DFT results

tetragonal Y₅IrZn₄(110) surface (P4/mmm), t_film = 7.4 Å | DFT (r2SCAN) | density of states within about 0.2 eV of the Fermi level 0.801 states/eV per atom
LiLaSn2 (Cmcm) | DFT (PBEsol) | density of states within about 0.2 eV of the Fermi level 0.301 states/eV per atom
trigonal RuIr₂Si₂ (P3̄m1) | vdW-DF-C09 | density of states within about 0.2 eV of the Fermi level 0.547 states/eV per atom
orthorhombic Sc₇Co₂S₂(010) surface (Imm2), t_film = 20.3 Å | r2SCAN+rVV10 | density of states within about 0.2 eV of the Fermi level 0.792 states/eV per atom
orthorhombic SrIn₂Bi(100) surface (Pmmn), t_film = 9.7 Å | r2SCAN+SOC | density of states within about 0.2 eV of the Fermi level 0.363 states/eV per atom
V₂IrC, (112̄0)-oriented film, ≈7-Å-thick layer, indices in the ordered crystal's lattice basis | optB88-vdW | density of states within about 0.2 eV of the Fermi level 0.900 states/eV per atom
orthorhombic Pd₂NiTe₂(010) surface (Ibam), t_film = 5.6 Å | DFT (PBEsol) | density of states within about 0.2 eV of the Fermi level 0.564 states/eV per atom
V2CGe (P63/mmc) | DFT (PBEsol) | density of states within about 0.2 eV of the Fermi level 0.657 states/eV per atom
cubic RhPdNiAl(110) surface (F4̄3m), t_film = 6.3 Å | TM | density of states within about 0.2 eV of the Fermi level 0.781 states/eV per atom | spin polarisation near the Fermi level -56.43 % | largest spin moment on one atom 0.842 μB
tetragonal Mo₂GeSi₃ (P4mm) | LDA (VWN) | density of states within about 0.2 eV of the Fermi level 0.106 states/eV per atom
tetragonal MgPt₂Al(110) surface (P4/mmm), t_film = 4.1 Å | DFT (PBEsol) | density of states within about 0.2 eV of the Fermi level 0.453 states/eV per atom
hexagonal AuAg₅(101̄0) surface (P6̄2m), t_film = 17.1 Å | DFT (r2SCAN) (remark: doubtful) | density of states within about 0.2 eV of the Fermi level 0.245 states/eV per atom
tetragonal Ta₂Ru (P4/mmm) | hybrid DFT (HSE06) | density of states within about 0.2 eV of the Fermi level 0.526 states/eV per atom
tetragonal MgZr₂Pt(110) surface (P4mm), t_film = 7.0 Å | mBEEF | density of states within about 0.2 eV of the Fermi level 0.891 states/eV per atom
rhombohedral Nb₄W₃(0001) surface (R3̄m), t_film = 13.0 Å | WC | density of states within about 0.2 eV of the Fermi level 0.805 states/eV per atom
monoclinic SrPt₂InSb(010) surface (P2₁/m), t_film = 6.8 Å | DFT (PBEsol) | density of states within about 0.2 eV of the Fermi level 0.632 states/eV per atom